First-principles data

Rh$_8$AgAu in P2/m, monoclinic by DFT-PBEsol (remark: without LO-TO splitting) → maximum zone-center phonon frequency (no LO-TO splitting) 245 1/cm
B$_2$In$_3$N$_4$P in I$\bar{4}$m2, tetragonal by DFT-PBEsol (remark: without LO-TO splitting) → maximum zone-center phonon frequency (no LO-TO splitting) 802 1/cm